Relaxed structures from a DFT study of W on Si's site at the Lomer edge dislocation in Si (Fd-3m)

They can include metastable forms and reference structures, such as a clean host or a free molecule. Learned potentials proposed many of the starting structures, and made any amorphous part.

The defect in the dipole's cell (Si559W, net moment 2 μB), relaxed in r2SCAN:
560
Lattice="19.118 -19.3038 -1.9265 19.1181 19.3038 1.9234 0 0 15.3992" pbc="T T T"
Si 19.183 -17.246 -0.002
Si 21.203 -15.864 -0.002
Si 17.369 -15.841 -0.002
Si 15.89 -11.673 -0.002
Si 19.623 -11.735 -0.002
Si 23.464 -11.73 -0.002
Si 12.114 -11.562 -0.003
Si 25.446 -10.367 -0.002
Si 14.04 -10.295 -0.002
Si 17.782 -10.309 -0.002
Si 21.548 -10.34 -0.002
Si 8.275 -6.468 -0.001
Si 12.118 -6.47 -0.001
Si 15.835 -6.301 -0.001
Si 19.554 -6.163 -0.002
Si 23.41 -6.149 -0.002
Si 27.356 -6.037 -0.002
Si 31.281 -6.045 -0.002
Si 10.197 -5.235 -0.001
Si 6.493 -5.018 -0.001
Si 13.903 -5.019 -0.001
Si 17.59 -4.805 -0.002
Si 21.423 -4.767 -0.002
Si 25.306 -4.727 -0.002
Si 33.338 -4.741 -0.002
Si 29.326 -4.586 -0.002
Si 9.014 -1.236 -0.001
Si 11.4 -1.24 0
Si 5.409 -0.762 0
Si 15.019 -0.754 -0.001
Si 1.535 -0.706 0
Si 18.965 -0.655 -0.001
Si 26.699 -0.724 -0.002
Si 35.895 -0.666 -0.003
Si 31.952 -0.563 -0.003
Si 23.211 -0.279 -0.001
Si 23.167 -1.888 1.848
Si 18.842 -18.591 1.924
Si 17.568 -14.483 1.922
Si 21.386 -14.493 1.922
Si 19.522 -13.103 1.922
Si 23.389 -13.133 1.922
Si 15.816 -12.989 1.922
Si 10.19 -9.014 1.922
Si 14.047 -9.008 1.922
Si 17.789 -8.968 1.922
Si 21.553 -8.945 1.921
Si 25.448 -8.931 1.922
Si 29.312 -8.93 1.923
Si 8.261 -7.745 1.923
Si 12.123 -7.747 1.923
Si 15.893 -7.618 1.922
Si 23.473 -7.559 1.92
Si 19.637 -7.541 1.918
Si 27.379 -7.485 1.922
Si 10.202 -3.989 1.924
Si 6.589 -3.716 1.924
Si 13.819 -3.716 1.923
Si 17.422 -3.438 1.916
Si 21.302 -3.335 1.881
Si 25.19 -3.339 1.935
Si 33.467 -3.345 1.924
Si 29.344 -3.148 1.942
Si 8.513 -2.473 1.922
Si 11.893 -2.475 1.925
Si 4.988 -2.096 1.925
Si 15.421 -2.094 1.922
Si 19.237 -2.027 1.91
Si 35.568 -2.02 1.923
Si 31.57 -1.907 1.929
Si 7.934 1.898 1.924
Si 12.449 1.895 1.923
Si 3.929 2.025 1.925
Si 16.447 2.026 1.921
Si 20.288 2.066 1.91
Si 34.494 2.1 1.921
Si 27.556 2.393 1.9
Si 30.962 2.478 1.927
Si 10.19 3.11 1.923
Si 6.037 3.345 1.924
Si 14.34 3.343 1.924
Si 18.276 3.448 1.925
Si 25.613 3.645 1.887
Si 32.893 3.724 1.921
Si 29.236 3.954 1.898
Si 8.253 7.484 1.924
Si 12.127 7.482 1.924
Si 16.032 7.573 1.925
Si 19.867 7.576 1.925
Si 23.607 7.625 1.923
Si 27.366 7.741 1.921
Si 10.192 8.925 1.924
Si 14.054 8.934 1.925
Si 17.946 8.966 1.925
Si 21.718 8.988 1.923
Si 25.449 9.013 1.922
Si 29.3 9.007 1.921
Si 23.682 12.999 1.923
Si 16.111 13.139 1.924
Si 19.977 13.112 1.924
Si 18.112 14.5 1.924
Si 21.928 14.491 1.924
Si 27.125 -1.958 1.952
Si 23.922 2.063 1.97
Si 22.047 3.522 1.958
Si 19.192 -17.246 3.848
Si 21.209 -15.863 3.848
Si 17.382 -15.839 3.848
Si 15.889 -11.675 3.847
Si 19.623 -11.734 3.846
Si 23.463 -11.73 3.847
Si 12.111 -11.57 3.84
Si 25.445 -10.367 3.847
Si 14.036 -10.3 3.843
Si 17.781 -10.309 3.845
Si 21.547 -10.339 3.845
Si 8.276 -6.47 3.849
Si 12.116 -6.473 3.849
Si 15.835 -6.301 3.845
Si 19.561 -6.152 3.829
Si 23.4 -6.157 3.845
Si 10.197 -5.236 3.848
Si 6.494 -5.019 3.849
Si 13.902 -5.022 3.847
Si 17.59 -4.801 3.84
Si 21.431 -4.747 3.813
Si 25.297 -4.746 3.849
Si 33.337 -4.741 3.849
Si 9.006 -1.24 3.849
Si 11.389 -1.243 3.849
Si 5.409 -0.762 3.85
Si 14.984 -0.763 3.847
Si 1.535 -0.706 3.85
Si 18.86 -0.701 3.844
Si 22.729 -0.665 3.842
Si 35.897 -0.665 3.847
Si 26.661 -0.569 3.842
Si 31.954 -0.547 3.848
Si 7.544 0.547 3.849
Si 12.846 0.546 3.848
Si 3.599 0.671 3.85
Si 16.79 0.673 3.846
Si 20.664 0.725 3.839
Si 34.086 0.766 3.848
Si 10.19 4.571 3.849
Si 6.163 4.743 3.849
Si 14.214 4.741 3.849
Si 25.584 4.984 3.828
Si 33.004 5.024 3.846
Si 29.281 5.208 3.83
Si 8.227 6.035 3.849
Si 12.152 6.034 3.849
Si 23.675 6.307 3.844
Si 27.364 6.447 3.833
Si 31.206 6.453 3.836
Si 21.723 10.325 3.848
Si 25.455 10.297 3.847
Si 16.034 11.738 3.85
Si 19.877 11.745 3.849
Si 23.612 11.686 3.848
Si 22.119 15.847 3.849
Si 18.293 15.87 3.849
Si 20.308 17.254 3.848
Si 31.284 -6.05 3.855
Si 27.356 -6.043 3.851
Si 29.329 -4.597 3.86
Si 24.527 0.772 3.875
Si 28.104 1.223 3.855
Si 30.486 1.236 3.85
Si 18.102 4.815 3.851
Si 21.894 4.856 3.878
Si 16.102 6.172 3.851
Si 19.949 6.223 3.86
Si 14.058 10.367 3.85
Si 17.951 10.354 3.85
Si 12.133 11.815 3.851
Si 18.844 -18.59 5.773
Si 17.573 -14.481 5.773
Si 21.388 -14.492 5.773
Si 19.525 -13.101 5.773
Si 23.39 -13.132 5.772
Si 15.822 -12.986 5.775
Si 10.184 -9.027 5.773
Si 14.043 -9.015 5.772
Si 17.791 -8.964 5.766
Si 21.548 -8.948 5.771
Si 25.445 -8.932 5.772
Si 29.312 -8.932 5.774
Si 12.118 -7.755 5.772
Si 8.263 -7.746 5.774
Si 15.889 -7.621 5.77
Si 23.466 -7.564 5.77
Si 19.638 -7.534 5.759
Si 27.376 -7.488 5.774
Si 10.195 -3.991 5.774
Si 6.584 -3.718 5.774
Si 13.807 -3.721 5.773
Si 17.394 -3.453 5.771
Si 21.222 -3.426 5.769
Si 25.162 -3.348 5.773
Si 33.46 -3.341 5.773
Si 29.315 -3.119 5.773
Si 8.507 -2.474 5.773
Si 11.884 -2.477 5.774
Si 4.985 -2.096 5.774
Si 15.404 -2.096 5.772
Si 19.203 -2.044 5.77
Si 23.062 -2.015 5.772
Si 35.565 -2.018 5.772
Si 27.056 -1.904 5.774
Si 31.563 -1.897 5.774
Si 7.936 1.897 5.774
Si 12.449 1.895 5.773
Si 3.932 2.025 5.774
Si 16.451 2.023 5.772
Si 20.305 2.057 5.771
Si 24.096 2.104 5.789
Si 34.513 2.101 5.772
Si 27.611 2.471 5.773
Si 30.992 2.476 5.771
Si 10.191 3.11 5.774
Si 6.039 3.345 5.774
Si 14.343 3.343 5.774
Si 18.289 3.441 5.773
Si 22.107 3.47 5.778
Si 25.693 3.72 5.776
Si 32.915 3.723 5.772
Si 29.298 3.986 5.771
Si 8.253 7.483 5.774
Si 12.128 7.481 5.774
Si 16.033 7.573 5.776
Si 19.866 7.582 5.782
Si 23.615 7.623 5.77
Si 27.365 7.731 5.762
Si 10.192 8.924 5.774
Si 14.054 8.934 5.775
Si 17.944 8.969 5.778
Si 21.723 8.986 5.771
Si 25.455 9.012 5.772
Si 29.299 9 5.765
Si 23.683 12.998 5.773
Si 16.111 13.14 5.774
Si 19.977 13.112 5.774
Si 18.113 14.5 5.774
Si 21.929 14.491 5.773
Si 19.192 -17.246 7.698
Si 21.209 -15.863 7.698
Si 17.382 -15.839 7.698
Si 15.895 -11.667 7.699
Si 19.622 -11.733 7.698
Si 23.462 -11.729 7.697
Si 12.113 -11.568 7.707
Si 25.444 -10.367 7.697
Si 14.039 -10.296 7.703
Si 17.787 -10.297 7.699
Si 21.545 -10.338 7.698
Si 8.274 -6.471 7.699
Si 12.112 -6.476 7.697
Si 15.826 -6.308 7.697
Si 19.534 -6.184 7.697
Si 23.394 -6.165 7.697
Si 27.35 -6.039 7.697
Si 31.275 -6.04 7.697
Si 10.194 -5.237 7.699
Si 6.491 -5.02 7.699
Si 13.896 -5.024 7.697
Si 17.579 -4.811 7.697
Si 21.398 -4.797 7.697
Si 25.288 -4.743 7.697
Si 33.333 -4.738 7.698
Si 29.313 -4.578 7.697
Si 9.004 -1.241 7.699
Si 11.386 -1.243 7.699
Si 5.409 -0.762 7.699
Si 14.979 -0.764 7.698
Si 1.536 -0.706 7.699
Si 18.851 -0.705 7.698
Si 22.723 -0.665 7.698
Si 35.899 -0.664 7.697
Si 26.662 -0.553 7.698
Si 31.956 -0.545 7.697
Si 7.544 0.546 7.699
Si 12.843 0.546 7.699
Si 3.6 0.671 7.699
Si 16.786 0.671 7.698
Si 20.659 0.716 7.698
Si 24.53 0.764 7.698
Si 34.09 0.767 7.697
Si 28.115 1.237 7.697
Si 30.497 1.243 7.698
Si 10.191 4.571 7.699
Si 6.164 4.743 7.699
Si 14.216 4.74 7.699
Si 18.108 4.81 7.698
Si 21.919 4.827 7.699
Si 25.602 5.031 7.698
Si 33.011 5.026 7.698
Si 29.304 5.234 7.698
Si 8.228 6.035 7.699
Si 12.154 6.033 7.699
Si 16.107 6.168 7.699
Si 19.967 6.205 7.699
Si 23.675 6.315 7.698
Si 27.387 6.473 7.698
Si 31.224 6.47 7.697
Si 21.728 10.321 7.698
Si 25.458 10.296 7.697
Si 14.058 10.366 7.702
Si 17.949 10.36 7.699
Si 16.032 11.741 7.7
Si 19.88 11.743 7.699
Si 23.615 11.684 7.697
Si 12.134 11.811 7.704
Si 22.116 15.848 7.698
Si 18.289 15.871 7.698
Si 20.306 17.254 7.698
Si 18.842 -18.591 9.623
Si 17.568 -14.482 9.624
Si 21.386 -14.492 9.623
Si 19.522 -13.102 9.623
Si 23.388 -13.132 9.622
Si 15.818 -12.985 9.623
Si 10.19 -9.013 9.626
Si 14.049 -9.007 9.626
Si 17.793 -8.963 9.631
Si 21.549 -8.948 9.624
Si 25.446 -8.932 9.623
Si 29.312 -8.932 9.62
Si 8.261 -7.744 9.625
Si 12.123 -7.746 9.626
Si 15.894 -7.615 9.628
Si 23.467 -7.563 9.625
Si 19.64 -7.533 9.637
Si 27.377 -7.488 9.621
Si 10.195 -3.99 9.624
Si 6.584 -3.718 9.624
Si 13.807 -3.721 9.623
Si 17.394 -3.454 9.624
Si 21.221 -3.426 9.626
Si 25.162 -3.348 9.622
Si 33.46 -3.341 9.622
Si 29.315 -3.12 9.622
Si 8.507 -2.474 9.624
Si 11.884 -2.477 9.624
Si 4.986 -2.096 9.624
Si 15.404 -2.096 9.623
Si 19.202 -2.044 9.626
Si 23.062 -2.015 9.623
Si 35.565 -2.019 9.621
Si 27.056 -1.904 9.621
Si 31.563 -1.897 9.621
Si 7.936 1.897 9.624
Si 12.449 1.895 9.624
Si 3.933 2.025 9.624
Si 16.451 2.023 9.624
Si 20.305 2.057 9.625
Si 24.096 2.104 9.608
Si 34.514 2.101 9.621
Si 27.611 2.471 9.621
Si 30.991 2.476 9.624
Si 10.191 3.11 9.624
Si 6.039 3.345 9.624
Si 14.343 3.343 9.624
Si 18.289 3.441 9.624
Si 22.107 3.47 9.619
Si 25.693 3.72 9.619
Si 32.914 3.722 9.623
Si 29.298 3.986 9.624
Si 8.252 7.483 9.624
Si 12.128 7.48 9.624
Si 16.035 7.57 9.623
Si 19.866 7.582 9.615
Si 23.616 7.624 9.625
Si 27.367 7.732 9.633
Si 10.192 8.922 9.624
Si 14.057 8.929 9.623
Si 17.945 8.969 9.619
Si 21.724 8.986 9.625
Si 25.455 9.013 9.624
Si 29.301 9.002 9.63
Si 23.681 12.998 9.622
Si 16.108 13.142 9.624
Si 19.976 13.112 9.623
Si 18.11 14.5 9.623
Si 21.927 14.491 9.623
Si 19.183 -17.246 11.548
Si 21.203 -15.864 11.547
Si 17.369 -15.84 11.548
Si 15.89 -11.673 11.549
Si 19.623 -11.734 11.549
Si 23.463 -11.73 11.548
Si 25.445 -10.367 11.548
Si 14.04 -10.295 11.55
Si 21.547 -10.339 11.55
Si 8.275 -6.468 11.55
Si 23.401 -6.157 11.549
Si 31.285 -6.051 11.539
Si 27.357 -6.043 11.544
Si 10.197 -5.235 11.55
Si 6.493 -5.018 11.55
Si 25.298 -4.745 11.546
Si 33.338 -4.742 11.545
Si 29.33 -4.598 11.535
Si 9.006 -1.241 11.549
Si 11.389 -1.243 11.549
Si 5.409 -0.762 11.549
Si 14.984 -0.763 11.549
Si 1.535 -0.706 11.549
Si 35.897 -0.665 11.547
Si 31.954 -0.547 11.546
Si 7.544 0.546 11.549
Si 12.846 0.546 11.55
Si 3.599 0.67 11.549
Si 24.527 0.772 11.522
Si 34.086 0.766 11.545
Si 28.103 1.223 11.54
Si 30.486 1.236 11.545
Si 10.19 4.571 11.549
Si 6.163 4.743 11.549
Si 14.214 4.74 11.549
Si 18.102 4.813 11.547
Si 21.894 4.856 11.519
Si 33.006 5.027 11.547
Si 8.227 6.035 11.549
Si 12.152 6.033 11.549
Si 16.103 6.17 11.548
Si 19.95 6.223 11.537
Si 21.723 10.325 11.548
Si 25.455 10.298 11.548
Si 14.059 10.365 11.545
Si 17.952 10.354 11.547
Si 16.034 11.737 11.547
Si 19.877 11.745 11.548
Si 23.612 11.686 11.548
Si 12.134 11.811 11.544
Si 22.116 15.848 11.548
Si 18.29 15.871 11.548
Si 20.306 17.254 11.548
Si 12.114 -11.562 11.55
Si 17.782 -10.308 11.551
Si 12.118 -6.469 11.55
Si 15.837 -6.298 11.553
Si 19.562 -6.151 11.567
Si 13.904 -5.018 11.551
Si 17.592 -4.799 11.556
Si 21.432 -4.746 11.583
Si 18.86 -0.701 11.552
Si 22.729 -0.666 11.554
Si 26.661 -0.569 11.554
Si 16.79 0.673 11.55
Si 20.664 0.725 11.557
Si 25.585 4.985 11.567
Si 29.282 5.209 11.565
Si 23.676 6.307 11.551
Si 27.365 6.447 11.562
Si 31.207 6.454 11.558
Si 27.125 -1.958 13.443
Si 23.923 2.063 13.428
Si 22.048 3.521 13.438
Si 18.84 -18.591 13.473
Si 17.566 -14.484 13.473
Si 21.385 -14.493 13.472
Si 19.521 -13.104 13.473
Si 23.388 -13.133 13.472
Si 15.815 -12.989 13.473
Si 10.189 -9.013 13.474
Si 14.048 -9.007 13.474
Si 17.79 -8.967 13.475
Si 21.553 -8.945 13.474
Si 25.448 -8.931 13.472
Si 29.312 -8.93 13.472
Si 8.261 -7.744 13.474
Si 12.123 -7.747 13.474
Si 15.893 -7.617 13.475
Si 23.473 -7.559 13.475
Si 19.637 -7.541 13.477
Si 27.379 -7.485 13.472
Si 10.202 -3.988 13.474
Si 6.589 -3.716 13.475
Si 13.82 -3.714 13.475
Si 17.422 -3.437 13.48
Si 21.303 -3.335 13.515
Si 25.19 -3.339 13.46
Si 33.468 -3.346 13.47
Si 29.345 -3.148 13.453
Si 8.513 -2.472 13.475
Si 11.893 -2.475 13.474
Si 4.988 -2.095 13.474
Si 15.422 -2.092 13.475
Si 19.238 -2.026 13.486
Si 35.568 -2.02 13.471
Si 23.167 -1.888 13.548
Si 31.57 -1.907 13.465
Si 7.934 1.898 13.474
Si 12.449 1.895 13.475
Si 3.929 2.025 13.474
Si 16.447 2.025 13.476
Si 20.289 2.065 13.486
Si 34.495 2.1 13.472
Si 27.556 2.394 13.495
Si 30.964 2.479 13.467
Si 10.19 3.109 13.475
Si 6.036 3.345 13.474
Si 14.34 3.343 13.475
Si 18.277 3.447 13.473
Si 25.613 3.646 13.508
Si 32.894 3.725 13.472
Si 29.237 3.955 13.496
Si 8.253 7.483 13.474
Si 12.127 7.482 13.473
Si 16.032 7.573 13.472
Si 19.867 7.576 13.471
Si 23.607 7.625 13.472
Si 27.366 7.741 13.474
Si 10.192 8.924 13.473
Si 14.054 8.934 13.472
Si 17.946 8.966 13.473
Si 21.718 8.989 13.472
Si 25.449 9.013 13.473
Si 29.301 9.007 13.474
Si 23.682 12.999 13.473
Si 16.112 13.138 13.472
Si 19.976 13.112 13.473
Si 18.112 14.5 13.473
Si 21.928 14.491 13.473
Si 7.546 0.546 15.399
Si 12.864 0.547 15.399
Si 3.599 0.67 15.399
Si 16.838 0.681 15.398
Si 20.822 0.752 15.398
Si 34.081 0.764 15.396
Si 28.114 1.101 15.397
Si 30.518 1.245 15.397
W 25.191 1.337 15.399
Si 10.189 4.572 15.398
Si 6.162 4.743 15.398
Si 14.213 4.742 15.399
Si 18.098 4.815 15.398
Si 21.898 4.833 15.398
Si 25.579 5.009 15.397
Si 33.002 5.025 15.397
Si 29.284 5.229 15.397
Si 8.226 6.036 15.399
Si 12.151 6.035 15.399
Si 16.101 6.173 15.399
Si 19.954 6.213 15.398
Si 23.659 6.312 15.397
Si 27.365 6.463 15.397
Si 31.212 6.463 15.397
Si 21.722 10.324 15.398
Si 25.454 10.298 15.398
Si 14.058 10.367 15.398
Si 17.951 10.354 15.398
Si 16.034 11.738 15.398
Si 19.877 11.745 15.398
Si 23.611 11.686 15.397
Si 12.133 11.815 15.397
Si 22.118 15.848 15.398
Si 18.292 15.871 15.398
Si 20.308 17.254 15.398
